Computed values

With r2SCAN meta-GGA, we obtain for Bi2MgTiO6 (bismuth magnesium titanate) (R3, no. 146) a specific heat at constant volume at 298 K of 0.341 J/(g K).
With r2SCAN meta-GGA, we obtain for AgCd2AlS4 (I-42m) a powder SHG coefficient of 7.33 pm/V, a max. d_SHG (all polarizations parallel) of 10.0 pm/V and a Miller's delta of 0.089 pm/V.